compound	symmetry	case	theory	result
Ag7In6	R-3m	(10-11) surface, 9.6 Å film	HSE06	work function 4.19 eV
InRh2Ba	P63/mmc, #194	(10-10) slab, film thickness 12.0 Å	r2SCAN+D3(BJ)-ATM	work function 2.96 eV
AuSrP	I-4m2, #119	-	r2SCAN	density of states within about 0.4 eV of the Fermi level 0.177 states/eV per atom
ZrLu2O5	Cmcm, #63	-	r2SCAN	hole mass (harmonic mean over directions) 1.685 m_e